crystal, theory, excess surface free energy per unit area [J m⁻²], absolute chemical potential offset from the nearest phase boundary [eV], E_segr [eV]
Ge solute in (001)-oriented Si in contact with Te at Δμ = −0.51 eV, DFT-r2SCAN, 0.615, 0.77, -0.00522